Computed values

Calculations on the dissociative (e,2e) ionization of gas-phase Al(AsH3) to Al⁺ and neutral AsH3 with B2GP-PLYP-D3(BJ)//ωB97X-D3(BJ) (remark: not checked against measurements) yield a thermochemical threshold energy at 0 K of 6.12 eV.